crystal, symmetry, system, functional, theoretical bandgap [eV]
O5SnW, I4mm, -, DFT-HSE06, 3.65
antiperovskite Ca3NSb, -, -1% uniaxial deformation along [110], DFT-PBEsol, 0.28
Li7O6Sb, R3, -, HSE06@PBE, 5.52
CNbTa, Cm, -, WC, 0.00